Computed values

Mg2Cd2SSe3 [P3m1, trigonal] was studied in PET-OMAD-S (machine-learned potential), where its V/N equals 26 Å3/atom.
Within r²SCAN, Li2SnSTe2 [P3m1] is found to have a density of states N(E) averaged over approximately E_F ± 0.2 eV of 0.401 states/eV per atom.
SnCdAgCuSe2Te2 [P1, triclinic] was studied in r²SCAN, where its density ρ equals 5.838 g cm⁻³, its mean nearest-neighbor separation equals 2.541 angstrom, its a equals 6.176 angstrom, its unit cell dimension b equals 6.195 angstrom, its c-axis length equals 7.420 angstrom and its average Sn-site bond length (4 nearest neighbors) equals 2.693 angstrom.
ZnSb2 [P-3m1, trigonal] (on the lattice of CdSb2) was studied in PBEsol, where its density of states N(E) averaged over approximately E_F ± 0.2 eV equals 0.413 states/eV per atom and its average electron speed at the Fermi level equals 8.894 10⁵ m/s.
Within HSE06, Cs2CaSnO4 [P-1] (P2/m order) is found to have a calculated electronic band gap of 3.6 eV.
Within PBEsol, AlCr3N2 [P63/mmc, hexagonal] is found to have a calculated electronic band gap of 0.0 eV.
Ta8CoPd3 [P4/mmm] was studied in PBEsol, where its heat of formation equals -0.2 eV per atom.
Al3ScN4 [R3m, rhombohedral] was studied in PBEsol, where its V/N equals 11 Å3/atom.
Within WC, Sb2Al3PAs4 [Imm2, orthorhombic] is found to have a density of states N(E) averaged over approximately E_F ± 0.2 eV of 0.348 states/eV per atom.
Within B1WC, AsCl3 [R-3, rhombohedral] is found to have a calculated electronic band gap of 5.1 eV.
Within r²SCAN, RuNb [P4/nmm, tetragonal] is found to have a second-order elastic constant C33 of 317.6 GPa, a second-order elastic constant C44 of 71.72 GPa, a Voigt-Reuss-Hill Poisson ratio ν_VRH of 0.334, a v_L (polycrystal) of 5.761 km s⁻¹, a v_t (polycrystal) of 2.873 km s⁻¹ and a Θ_D (elastic) of 380.8 K.
Within r²SCAN, FeCu2Al4 [R3m] (R3m order with 50% unlike pairs) is found to have an energy per atom referenced to the R-3m-ordered phase with 100% unlike pairs of 64.56 meV atom⁻¹.
YbTlS2 [P63/mmc, hexagonal] was studied in SCAN+rVV10 (remark: 4f levels left out), where its directional harmonic mean hole mass ⟨1/m_h*⟩⁻¹ equals 0.347 m₀.
Within PBEsol, IrRuTaMg [F-43m, cubic] is found to have a heat of formation of -0.5 eV per atom.
C8H5BrN2O6 [P-1] was studied in HISS+SOC, where its calculated electronic band gap equals 4.1 eV.
Within HSE06, Li2O [Pnma] (-0.75% uniaxial strain along [001]) is found to have a calculated minimum direct band gap of 7.610 eV, a strain energy E_s of 0.300 meV atom⁻¹ and a uniaxial normal stress (compression negative) of -1.084 GPa.
Within r2SCAN+D3(BJ), C7H7NO2Se4 [P21/c] is found to have an average Se-site bond length (2 nearest neighbors) of 1.892 angstrom.
Within PBEsol, AlB2 [P6/mmm, hexagonal] (on the lattice of MgB2) is found to have a compression modulus of 119 GPa. Experiment gives unstrained AlB2 (P6/mmm) a bulk modulus of 170 GPa.
La3Ni2S6 [I4/mmm] (-2.4% biaxial strain in the (001) plane) was studied in r2SCAN+rVV10+SOC, where its V/N equals 21 Å3/atom.
Within PET-OMat-S (machine-learned potential), FeMnSi2 [P4/mmm, tetragonal] is found to have a compression modulus of 219 GPa.
NiCe [Pm-3m, cubic] was studied in r²SCAN (remark: without LO-TO splitting), where its maximum zone-center phonon frequency (no LO-TO splitting) equals 107 cm^-1.
AuSbO2 [R-3m, rhombohedral] (on the lattice of InSbO2) was studied in HSE06, where its calculated electronic band gap equals 0.0 eV.
Within PBEsol, CoNb4Zr [P4/mmm, tetragonal] is found to have a V/N of 17 Å3/atom.
Ru4CrV5 [P4/mmm, tetragonal] was studied in r²SCAN, where its heat of formation equals -0.3 eV per atom.